Task: estimate the r2SCAN+rVV10 result for PdSn4S3 [Pm].
Answer: perceptual lightness L* 75, CIE a* -3, b* coordinate in CIELAB colour space 3 and chroma in the CIE L*a*b* colour space 4